[HSE06 (relaxed in HSE06) + transition-state theory with r2SCAN prefactors] a-InGaZnO4 containing one V_O (cooling rate = 270 K/ps), mean over samples (remark: a learned potential made the glass; not checked against measurements): log10 of the defect's diffusivity in cm²/s (charge +2, at 100 °C) = -20.6, log10 of the defect's diffusivity in cm²/s (charge +2, at 200 °C) = -16.4, log10 of the defect's diffusivity in cm²/s (charge +2, at 300 °C) = -13.8, log10 of the defect's diffusivity in cm²/s (charge +2, at 400 °C) = -11.9